We ran rVV10 on Al2Sn4O11 (space group P-1) and found that its V/N is 13.0 Å³ per atom.
When titanium chromium tin oxide (TiCrSn2O8) (space group Immm) is calculated with GGA-PBEsol, the V/N is 11.0 Å³ per atom.
We ran HSE on BeCN2 (space group I-4m2) and found that its V/N is 9.5 Å³ per atom.
We ran GFN1-xTB (tight binding) on Al4P3As (space group I-42m) (+2.4% uniaxial strain along [001]) and found that its V/N is 21.6 Å³ per atom.
When KTlH2Br4 (space group I422) is calculated with GGA-PBEsol, the V/N is 26.9 Å³ per atom.
When ordered Hg0.75Zn0.25Te (space group Pm) (ε_[100] = -2.4%, uniaxial) is calculated with r²SCAN, the V/N is 33.3 Å³ per atom.
We ran HSE on Sr2Mg3Ga intermetallic (space group R-3m) and found that its V/N is 29.0 Å³ per atom.
When MgZn4Se2Te3 (space group R3m) (ε_[1-100] = +2%, uniaxial) is calculated with SevenNet-l3i5 (machine-learned potential), the V/N is 28.3 Å³ per atom.
When Ta2Hf5 intermetallic (space group I4/mmm) is calculated with r²SCAN, the V/N is 21.2 Å³ per atom.
We ran MACE-MPA-0 (machine-learned potential) on CdHg4Se4Te (space group I-4m2) and found that its V/N is 32.1 Å³ per atom.
We ran SevenNet-0 (machine-learned potential) on ordered GaAs0.25P0.75 (space group I-42m) and found that its V/N is 21.5 Å³ per atom.
When titanium niobium aluminum carbide (TiNb2AlC2) (space group P63/mmc) is calculated with r²SCAN, the V/N is 13.1 Å³ per atom.